Relaxed structures from a DFT study of these cases:
- an O vacancy with added NH near the interface of amorphous HfO2 on amorphous Al2O3
- an O vacancy near the interface of amorphous HfO2 on amorphous Al2O3

They can include metastable forms and reference structures, such as a clean host or a free molecule. Learned potentials proposed many of the starting structures, and made any amorphous part.

A periodic cell (Al52HHf40NO157, charge +1, net moment 1 μB), relaxed in HSE06:
251
Lattice="11 0 0 0 11 0 0 0 23.3476" pbc="T T T"
Al 7.775 5.734 0.008
Al 3.296 7.172 0.041
O 0.739 4.524 0.16
Hf 0.038 6.562 0.258
Hf 1.174 9.51 0.34
Hf 4.681 2.293 0.443
O 2.396 0.181 0.538
O 9.656 3.089 0.52
O 3.75 5.463 0.543
O 7.107 7.255 0.642
Hf 8.154 1.848 0.8
Hf 4.497 10.001 0.988
Hf 8.046 8.946 1.061
O 1.718 7.622 1.199
O 10.033 8.238 1.151
O 4.4 7.833 1.353
O 8.566 10.989 1.466
O 7.458 4.989 1.612
O 0.967 1.951 1.679
O 6.304 9.823 1.79
Hf 5.354 5.82 1.853
O 4.396 1.13 2.006
O 5.051 3.748 1.962
O 10.17 5.648 2.025
Hf 0.043 3.775 2.143
O 0.85 9.893 2.346
O 7.054 1.77 2.633
Hf 2.326 0.724 2.738
O 3.406 9.931 2.673
O 1.629 4.427 3.024
Hf 2.883 8.004 3.106
Hf 10.641 8.374 3.138
O 8.437 9.045 3.153
O 3.896 6.288 3.34
Hf 7.372 10.887 3.347
Hf 8.435 5.292 3.351
O 9.522 3.502 3.537
O 6.58 6.473 3.507
Hf 5.282 2.623 3.67
O 1.149 7.223 3.747
O 3.456 1.834 4.113
O 9.431 7.003 4.184
O 7.064 3.981 4.34
O 1.246 0.845 4.431
O 8.941 0.553 4.479
O 4.506 4.246 4.577
Hf 2.604 5.113 4.556
Hf 7.484 7.966 4.741
O 6.325 9.748 4.693
Hf 8.372 2.503 5.034
O 3.245 8.464 5.017
O 10.759 9.161 4.998
O 6.441 1.583 5.192
Hf 10.744 0.121 5.474
O 1.868 3.512 5.543
Hf 5.784 5.567 5.531
O 7.806 6.037 5.667
O 5.768 7.569 5.874
Hf 2.605 1.61 6.05
Hf 4.668 9.302 6.034
O 4.173 0.266 6.093
O 10.272 2.06 6.149
O 10.157 5.15 6.129
O 1.458 6.084 6.072
Hf 10.637 7.216 6.065
O 8.518 8.685 6.239
O 3.903 5.651 6.654
O 1.393 0.034 6.82
O 4.289 2.79 6.821
O 8.176 3.209 6.883
Hf 0.716 4.189 7.041
Hf 5.621 1.294 7.25
O 0.986 8.222 7.349
O 6.352 5.011 7.419
Hf 8.477 5.147 7.433
O 9.889 10.674 7.426
O 7.694 0.897 7.613
Hf 7.915 9.901 7.619
Hf 2.639 6.989 7.667
O 5.875 10.173 7.684
O 1.637 2.471 7.825
O 9.62 6.997 7.816
O 3.748 8.713 7.896
Hf 9.447 1.827 8.059
Hf 4.682 4.206 8.212
O 10.139 3.827 8.38
Hf 0.644 9.976 8.364
O 1.571 5.397 8.464
O 3.889 0.887 8.641
O 5.879 2.679 8.925
O 4.152 5.951 9.303
O 0.031 0.863 9.376
O 8.405 9.287 9.392
O 8.445 5.502 9.477
Hf 4.32 10.081 9.451
Hf 2.193 1.709 9.633
O 3.313 3.528 9.639
O 2.127 10.404 9.721
Hf 9.416 7.366 9.839
O 0.032 8.686 9.918
O 8.932 2.226 9.984
O 5.782 8.557 10.001
O 2.332 7.314 10.109
Hf 2.337 5.207 10.313
O 5.88 0.091 10.418
Hf 9.691 4.094 10.43
O 0.927 3.78 10.549
Hf 4.483 7.326 10.811
Hf 5.461 2.172 10.884
O 10.488 6.052 11.007
Hf 7.239 9.704 11.073
O 3.65 1.446 11.232
Hf 10.195 0.928 11.307
O 3.637 9.116 11.258
O 8.267 7.835 11.42
Hf 1.515 8.989 11.361
O 5.205 4.008 11.542
O 1.261 1.474 11.643
H 7.232 4.393 11.622
O 8.307 0.284 11.77
N 8.191 4.381 11.98
O 10.197 2.82 12.092
O 3.358 5.92 12.136
O 10.974 10.156 12.1
Al 0.905 3.222 12.249
O 5.901 6.675 12.182
O 6.469 1.943 12.682
Al 2.727 1.211 12.752
Al 5.145 5.191 12.802
Al 10.679 6.269 12.751
O 1.046 7.478 12.813
Al 7.427 7.343 12.932
O 6.891 9.136 13
O 0.725 4.857 13.092
O 2.111 10.439 13.239
Al 8.084 1.3 13.336
O 2.266 2.944 13.38
O 8.987 6.309 13.503
Al 2.513 6.68 13.592
O 4.21 0.656 13.682
O 9.839 0.793 13.653
Al 8.21 4.522 13.945
Al 0.317 10.691 13.878
O 6.444 4.54 13.967
O 3.481 8.139 14.006
Al 5.631 1.514 14.193
O 8.588 2.807 14.282
Al 3.569 10.01 14.279
O 4.423 5.695 14.438
O 7.018 0.442 14.584
Al 1.537 4.099 14.703
O 6.716 7.307 14.727
Al 6.818 9.673 14.682
O 0.87 1.21 14.889
Al 10.197 2.137 14.901
Al 4.865 7.495 14.984
O 1.984 5.849 15.095
O 10.792 9.641 15.204
O 10.834 3.822 15.315
Al 5.381 4.472 15.34
O 5.136 9.454 15.25
O 5.221 2.671 15.525
O 8.199 9.145 15.653
O 8.384 5.193 15.791
O 3.088 10.818 15.806
Al 8.183 7.266 15.876
Al 2.189 1.351 16.045
O 2.406 3.203 16.009
O 9.97 7.061 16.163
O 9.637 1.214 16.311
Al 10.226 5.18 16.418
Al 9.284 10.409 16.366
Al 0.029 8.45 16.496
O 4.278 7.214 16.626
Al 2.286 6.257 16.841
O 5.841 4.873 16.987
Al 4.287 10.283 17.058
O 1.602 7.917 17.164
Al 5.53 2.297 17.295
O 0.712 5.497 17.346
O 7.246 2.846 17.426
Al 7.644 4.689 17.38
O 7.339 7.099 17.472
O 5.358 0.612 17.564
Al 8.536 1.664 17.579
O 10.333 9.689 17.628
O 8.003 10.996 17.613
O 2.509 1.54 17.753
Al 2.531 3.374 17.807
Al 5.585 7.538 17.775
O 9.558 4.396 17.933
O 3.179 5.143 17.933
O 5.464 9.246 17.955
O 2.907 10.064 18.228
O 4.405 3.131 18.468
Al 4.882 4.946 18.532
Al 6.73 10.323 18.613
Al 2.065 8.651 18.713
O 1.139 3.528 18.943
Al 0.149 5.04 19.025
O 7.61 5.137 19.122
O 9.15 2.057 19.155
O 5.285 6.572 19.185
Al 10.658 10.376 19.233
Al 2.653 0.508 19.274
Al 7.972 7.008 19.276
O 7.552 8.904 19.44
O 0.824 0.638 19.543
O 9.688 6.928 19.516
Al 8.8 3.842 19.609
O 0.641 8.995 19.696
O 1.087 6.261 19.972
O 3.024 7.925 19.966
O 6.674 0.433 20.105
Al 0.954 2.305 20.204
O 2.709 1.996 20.307
O 5.316 4.447 20.314
Al 3.934 3.211 20.439
O 9.422 10.775 20.394
Al 8.241 1.271 20.526
O 10.255 4.236 20.55
Al 10.97 7.561 20.473
O 3.755 10.653 20.547
Al 2.662 6.322 20.802
O 7.803 3.031 20.853
Al 5.716 6.121 21
O 7.233 7.043 20.993
O 2.946 4.545 21.142
Al 7.217 8.788 21.158
Al 3.956 8.896 21.156
Al 5.261 0.312 21.268
O 5.04 2.258 21.452
O 5.63 9.397 21.554
Al 6.369 3.505 21.652
O 4.302 6.981 21.731
O 0.459 2.426 21.92
Al 9.525 10.641 22.137
O 0.057 8.09 22.183
O 8.472 1.032 22.308
Al 10.366 3.885 22.359
O 6.41 5.12 22.408
O 8.355 9.33 22.42
O 1.925 6.364 22.454
O 9.435 5.548 22.735
O 3.1 8.979 22.8
Al 2.494 4.581 22.92
O 0.062 10.959 22.887
O 5.153 0.403 23.045
O 2.813 2.818 23.246
Al 1.333 1.574 23.288
O 6.608 2.743 23.308

A periodic cell (Al52HHf40NO157), relaxed in HSE06:
251
Lattice="11 0 0 0 11 0 0 0 23.3476" pbc="T T T"
Al 3.317 7.146 0.025
O 0.741 4.507 0.155
Hf 0.049 6.551 0.227
Hf 1.178 9.485 0.338
Hf 4.683 2.277 0.441
O 2.388 0.165 0.538
O 9.651 3.078 0.508
O 3.759 5.437 0.537
O 7.146 7.258 0.632
Hf 8.159 1.826 0.77
Hf 8.075 8.946 1.015
Hf 4.506 9.983 0.968
O 10.067 8.244 1.126
O 1.73 7.594 1.185
O 4.412 7.804 1.352
O 8.584 10.986 1.476
O 7.444 4.982 1.598
O 0.959 1.939 1.672
O 6.324 9.813 1.748
Hf 5.335 5.806 1.879
O 4.391 1.121 2.004
O 5.045 3.739 1.979
O 10.171 5.655 2.024
Hf 0.036 3.77 2.141
O 0.864 9.843 2.359
O 7.046 1.752 2.636
O 3.413 9.923 2.641
Hf 2.318 0.711 2.734
O 1.612 4.418 3.037
Hf 2.865 8.005 3.087
Hf 10.627 8.323 3.14
O 8.435 9.012 3.132
Hf 8.413 5.28 3.33
Hf 7.386 10.865 3.315
O 3.874 6.287 3.355
O 9.512 3.497 3.537
O 6.576 6.461 3.508
Hf 5.269 2.626 3.687
O 1.148 7.182 3.749
O 3.435 1.841 4.107
O 9.399 6.977 4.209
O 7.058 3.988 4.343
O 1.209 0.863 4.414
O 8.908 0.556 4.506
O 4.477 4.247 4.607
Hf 2.561 5.139 4.577
Hf 7.443 7.955 4.742
O 6.312 9.75 4.665
O 3.208 8.539 4.971
O 10.744 9.151 4.986
Hf 8.342 2.514 5.059
O 6.414 1.628 5.251
Hf 10.721 0.116 5.473
O 1.825 3.529 5.549
Hf 5.719 5.563 5.616
O 7.73 6.06 5.746
O 5.697 7.575 5.843
Hf 2.58 1.634 6.046
Hf 4.63 9.328 6.022
O 4.157 0.301 6.088
O 10.095 5.158 6.149
O 1.408 6.089 6.111
Hf 10.594 7.217 6.094
O 10.227 2.062 6.201
O 8.487 8.686 6.237
O 3.844 5.659 6.704
O 1.379 0.053 6.798
O 4.232 2.819 6.901
O 8.12 3.223 6.905
Hf 0.662 4.194 7.055
Hf 5.588 1.324 7.296
O 0.932 8.224 7.39
O 9.871 10.679 7.403
O 6.269 5.004 7.502
Hf 8.409 5.154 7.464
Hf 7.903 9.936 7.61
O 5.868 10.18 7.649
O 7.675 0.937 7.745
O 1.605 2.481 7.828
Hf 2.593 6.978 7.771
O 9.563 6.987 7.84
O 3.72 8.722 7.882
Hf 9.438 1.86 8.117
Hf 4.589 4.211 8.347
O 10.067 3.854 8.394
Hf 0.649 10.004 8.365
O 1.461 5.385 8.506
O 3.895 0.855 8.622
O 5.8 2.684 8.998
O 10.982 0.869 9.341
O 4.049 5.992 9.313
O 8.383 9.322 9.377
O 8.362 5.524 9.54
Hf 4.32 10.037 9.459
Hf 2.263 1.712 9.607
O 2.133 10.407 9.702
O 3.085 3.626 9.766
Hf 9.434 7.448 9.823
O 5.757 8.529 10.035
O 10.961 8.824 9.953
O 2.221 7.353 10.053
O 8.988 2.303 10.171
O 5.946 0.07 10.357
Hf 2.003 5.292 10.447
Hf 9.576 4.226 10.469
O 0.594 3.755 10.695
O 10.618 6.151 10.863
Hf 4.441 7.261 10.854
Hf 5.588 2.105 10.99
Hf 7.235 9.689 11.078
O 3.756 1.416 11.214
O 3.61 9.069 11.225
Hf 10.265 0.89 11.297
O 8.223 7.804 11.372
Hf 1.489 8.986 11.403
O 1.358 1.485 11.49
O 5.289 3.961 11.525
O 8.424 0.196 11.899
O 3.277 5.919 12.086
H 8.224 5.271 12.161
O 5.931 6.637 12.194
O 10.945 10.222 12.177
Al 0.859 3.133 12.352
N 9.021 4.709 12.481
Al 2.754 1.162 12.7
Al 10.428 6.171 12.741
O 0.938 7.441 12.685
O 6.509 1.758 12.783
O 10.418 2.21 12.818
Al 5.308 5.102 12.805
O 0.808 4.896 13.04
Al 7.413 7.441 12.959
O 6.829 9.171 12.989
O 2.147 10.377 13.105
O 2.273 2.873 13.384
Al 2.317 6.626 13.51
Al 8.076 0.935 13.552
O 4.167 0.599 13.693
O 8.986 6.979 13.757
O 6.575 4.394 13.938
O 3.407 8.023 13.936
Al 0.335 10.485 13.968
Al 8.305 4.138 14.117
Al 5.6 1.374 14.263
Al 3.495 9.921 14.259
O 9.568 0.129 14.401
O 8.523 2.449 14.446
O 4.534 5.55 14.397
O 6.873 0.239 14.734
Al 1.568 4.061 14.696
O 6.62 7.396 14.742
O 0.878 1.047 14.836
Al 6.745 9.449 14.77
Al 10.257 1.98 14.868
Al 4.763 7.368 14.927
O 0.429 9.132 14.988
O 2.055 5.784 15.078
O 10.83 3.775 15.215
O 5.007 9.354 15.245
Al 5.478 4.365 15.32
O 5.264 2.59 15.561
Al 8.388 7.23 15.602
O 8.469 5.058 15.715
O 8.249 9.09 15.672
O 3.065 10.762 15.795
Al 2.16 1.268 16.038
O 2.37 3.115 15.998
O 10.056 6.944 16.25
Al 9.219 10.564 16.216
Al 10.299 5.1 16.408
O 9.881 1.37 16.519
Al 0.12 8.355 16.458
O 4.249 7.089 16.593
Al 2.373 6.191 16.833
O 5.864 4.853 16.959
Al 4.312 10.185 16.984
O 1.644 7.791 17.235
Al 5.6 2.227 17.333
O 0.812 5.339 17.316
Al 7.675 4.838 17.382
O 7.438 6.911 17.367
O 10.395 9.764 17.389
O 7.28 2.879 17.483
O 8.03 0.092 17.551
O 5.38 0.526 17.576
Al 8.632 1.762 17.611
Al 5.662 7.421 17.645
O 2.527 1.486 17.743
Al 2.514 3.32 17.789
O 5.564 9.146 17.796
O 9.578 4.432 17.955
O 3.215 5.053 17.954
O 2.98 9.995 18.218
O 4.456 3.059 18.48
Al 4.918 4.886 18.517
Al 6.74 10.328 18.499
Al 2.095 8.607 18.705
O 1.146 3.459 18.966
Al 0.183 4.981 19.009
O 5.321 6.546 19.12
Al 10.648 10.364 19.071
Al 2.686 0.454 19.246
O 9.207 2.085 19.216
O 7.611 5.139 19.167
Al 7.991 7.011 19.23
O 7.564 8.904 19.352
O 0.851 0.569 19.514
O 9.684 6.951 19.522
Al 8.796 3.858 19.63
O 0.607 8.973 19.58
O 1.094 6.23 19.951
O 3.007 7.908 20.003
O 6.692 0.403 20.075
Al 0.966 2.219 20.195
O 2.724 1.937 20.306
O 5.306 4.438 20.309
O 9.443 10.75 20.308
Al 3.936 3.175 20.412
Al 10.99 7.558 20.43
Al 8.248 1.262 20.504
O 3.777 10.616 20.538
O 10.254 4.258 20.564
Al 2.666 6.285 20.788
O 7.795 3.015 20.861
Al 5.748 6.119 20.949
O 7.238 7.073 20.952
O 2.945 4.507 21.138
Al 7.242 8.814 21.082
Al 5.279 0.293 21.246
Al 3.981 8.869 21.156
O 5.047 2.242 21.445
O 5.657 9.388 21.545
Al 6.361 3.503 21.64
O 4.329 6.956 21.716
O 0.461 2.397 21.908
Al 9.572 10.614 22.046
O 0.099 8.084 22.15
O 8.508 0.999 22.282
Al 10.374 3.87 22.343
O 6.439 5.123 22.371
O 1.941 6.338 22.444
O 8.387 9.324 22.369
O 9.441 5.543 22.742
O 3.124 8.96 22.805
Al 2.499 4.556 22.91
O 0.075 10.931 22.863
O 5.152 0.394 23.031
Al 1.332 1.555 23.281
O 6.607 2.736 23.306
O 2.812 2.796 23.251
Al 7.778 5.731 23.343

A periodic cell (Al52HHf40NO157), relaxed in HSE06:
251
Lattice="11 0 0 0 11 0 0 0 23.3476" pbc="T T T"
Al 3.319 7.162 0.028
O 0.742 4.523 0.156
Hf 0.049 6.567 0.231
Hf 1.181 9.503 0.335
Hf 4.685 2.288 0.439
O 2.39 0.182 0.535
O 9.652 3.093 0.508
O 3.76 5.454 0.54
O 7.14 7.272 0.632
Hf 8.162 1.839 0.766
Hf 8.071 8.96 1.013
Hf 4.507 9.997 0.971
O 10.062 8.257 1.128
O 1.728 7.614 1.191
O 4.413 7.819 1.354
O 8.587 0.001 1.475
O 7.448 4.998 1.597
O 0.961 1.955 1.671
O 6.325 9.83 1.749
Hf 5.342 5.823 1.875
O 4.393 1.131 2.002
O 5.047 3.753 1.975
O 10.17 5.666 2.023
Hf 0.038 3.786 2.143
O 0.856 9.875 2.353
O 7.045 1.767 2.629
O 3.406 9.935 2.64
Hf 2.317 0.726 2.732
O 1.614 4.439 3.038
Hf 2.866 8.017 3.093
Hf 10.624 8.361 3.139
O 8.439 9.035 3.132
Hf 8.419 5.3 3.33
Hf 7.392 10.885 3.315
O 3.878 6.301 3.359
O 9.517 3.515 3.541
O 6.578 6.478 3.504
Hf 5.274 2.638 3.68
O 1.139 7.215 3.759
O 3.437 1.859 4.101
O 9.403 7.001 4.204
O 7.061 4.004 4.34
O 1.213 0.88 4.416
O 8.914 0.582 4.508
O 4.483 4.256 4.603
Hf 2.573 5.143 4.58
Hf 7.448 7.977 4.739
O 6.309 9.768 4.653
O 3.211 8.553 4.975
O 10.742 9.178 4.992
Hf 8.348 2.537 5.064
O 6.424 1.644 5.247
Hf 10.724 0.141 5.481
O 1.828 3.54 5.55
Hf 5.726 5.581 5.601
O 7.737 6.078 5.73
O 5.702 7.591 5.836
Hf 2.588 1.646 6.042
Hf 4.638 9.345 6.02
O 4.166 0.317 6.075
O 10.106 5.176 6.139
O 1.42 6.099 6.11
Hf 10.621 7.232 6.08
O 10.235 2.088 6.216
O 8.474 8.715 6.237
O 3.851 5.673 6.692
O 1.389 0.07 6.8
O 4.238 2.836 6.896
O 8.127 3.25 6.908
Hf 0.665 4.208 7.056
Hf 5.599 1.341 7.287
O 0.953 8.239 7.385
O 9.881 10.696 7.404
O 6.277 5.025 7.487
Hf 8.417 5.186 7.45
Hf 7.913 9.963 7.614
O 5.879 10.202 7.639
O 7.687 0.965 7.749
O 1.607 2.496 7.827
Hf 2.61 6.989 7.767
O 9.582 7.014 7.826
O 3.736 8.734 7.887
Hf 9.444 1.893 8.133
Hf 4.607 4.226 8.339
O 10.065 3.892 8.402
Hf 0.658 10.014 8.362
O 1.47 5.399 8.506
O 3.908 0.867 8.602
O 5.814 2.699 8.989
O 10.979 0.879 9.342
O 4.059 6.005 9.299
O 8.402 9.353 9.38
O 8.343 5.575 9.519
Hf 4.336 10.058 9.459
Hf 2.285 1.714 9.586
O 2.144 10.425 9.691
O 3.098 3.632 9.762
Hf 9.432 7.481 9.815
O 5.769 8.553 10.029
O 10.979 8.833 9.954
O 2.233 7.354 10.066
O 9.008 2.346 10.199
O 5.971 0.088 10.34
Hf 2.028 5.288 10.443
Hf 9.55 4.3 10.467
O 0.593 3.782 10.701
Hf 4.451 7.283 10.838
O 10.58 6.174 10.88
Hf 5.614 2.118 10.985
Hf 7.25 9.708 11.085
O 3.786 1.405 11.193
O 3.616 9.088 11.219
Hf 10.288 0.905 11.294
O 8.222 7.83 11.357
Hf 1.497 8.981 11.413
O 1.394 1.496 11.47
O 5.288 3.962 11.514
O 8.444 0.222 11.901
O 3.325 5.913 12.076
O 5.919 6.651 12.177
O 10.959 10.238 12.175
Al 0.948 3.128 12.329
N 9.213 4.574 12.564
Al 2.794 1.145 12.684
H 9.696 3.671 12.703
O 0.955 7.432 12.684
O 6.52 1.769 12.785
Al 5.269 5.124 12.78
Al 10.451 6.131 12.751
O 10.509 2.198 12.85
Al 7.415 7.41 12.926
O 0.934 4.904 13.027
O 6.844 9.164 12.984
O 2.154 10.387 13.109
O 2.33 2.842 13.393
Al 2.333 6.597 13.507
Al 8.085 0.956 13.557
O 4.202 0.569 13.67
O 8.972 6.909 13.722
O 6.545 4.42 13.924
O 3.41 8.023 13.93
Al 0.344 10.507 13.973
Al 8.259 4.204 14.12
Al 5.61 1.373 14.261
Al 3.508 9.916 14.256
O 9.574 0.151 14.4
O 8.542 2.494 14.412
O 4.51 5.561 14.391
O 6.888 0.244 14.734
Al 1.603 4.062 14.7
O 6.627 7.387 14.732
Al 6.757 9.446 14.757
O 0.882 1.052 14.867
Al 10.271 2.004 14.879
Al 4.767 7.375 14.925
O 0.425 9.144 14.98
O 2.058 5.793 15.098
O 10.866 3.79 15.221
O 5.02 9.349 15.242
Al 5.455 4.374 15.311
O 5.267 2.594 15.553
Al 8.382 7.22 15.591
O 8.459 5.075 15.721
O 8.262 9.087 15.655
O 3.089 10.778 15.788
Al 2.177 1.278 16.042
O 2.402 3.125 16.004
O 10.058 6.949 16.227
Al 9.218 10.573 16.209
Al 10.309 5.108 16.408
Al 0.118 8.365 16.449
O 9.866 1.389 16.516
O 4.252 7.098 16.594
Al 2.371 6.206 16.843
O 5.856 4.857 16.953
Al 4.318 10.195 16.987
O 1.642 7.807 17.234
Al 5.596 2.239 17.33
O 0.809 5.36 17.33
Al 7.669 4.846 17.384
O 7.436 6.92 17.368
O 10.396 9.776 17.383
O 8.029 0.095 17.547
O 7.275 2.888 17.484
O 5.382 0.538 17.577
Al 8.623 1.769 17.613
Al 5.663 7.433 17.645
O 2.528 1.496 17.748
Al 2.52 3.331 17.798
O 5.564 9.158 17.802
O 9.574 4.441 17.951
O 3.212 5.069 17.966
O 2.979 10.008 18.216
O 4.453 3.071 18.48
Al 4.917 4.898 18.517
Al 6.742 10.337 18.501
Al 2.092 8.621 18.704
O 1.145 3.471 18.967
Al 0.18 4.995 19.015
O 5.323 6.557 19.12
Al 10.646 10.375 19.066
Al 2.685 0.464 19.249
O 9.205 2.093 19.214
O 7.608 5.148 19.166
Al 7.991 7.02 19.229
O 7.568 8.913 19.352
O 0.849 0.58 19.515
O 9.686 6.957 19.52
Al 8.795 3.866 19.626
O 0.603 8.984 19.579
O 1.092 6.242 19.961
O 3.005 7.921 20.002
O 6.693 0.414 20.074
Al 0.965 2.23 20.195
O 2.723 1.949 20.309
O 5.305 4.449 20.31
O 9.442 10.76 20.306
Al 3.934 3.188 20.416
Al 10.989 7.571 20.431
Al 8.248 1.272 20.504
O 3.776 10.628 20.538
O 10.251 4.269 20.563
Al 2.666 6.299 20.791
O 7.794 3.025 20.858
Al 5.748 6.13 20.948
O 7.239 7.083 20.953
O 2.945 4.522 21.142
Al 7.244 8.824 21.081
Al 5.28 0.303 21.245
Al 3.982 8.881 21.155
O 5.047 2.254 21.446
O 5.658 9.4 21.541
Al 6.361 3.516 21.638
O 4.329 6.97 21.716
O 0.462 2.413 21.908
Al 9.574 10.624 22.044
O 0.098 8.1 22.152
O 8.511 1.01 22.281
Al 10.375 3.886 22.343
O 6.439 5.136 22.371
O 1.942 6.356 22.449
O 8.386 9.335 22.369
O 9.443 5.56 22.741
O 3.126 8.974 22.805
Al 2.5 4.572 22.914
O 0.077 10.945 22.858
O 5.154 0.404 23.03
Al 1.335 1.572 23.279
O 6.608 2.749 23.304
O 2.815 2.812 23.252
Al 7.779 5.746 23.341
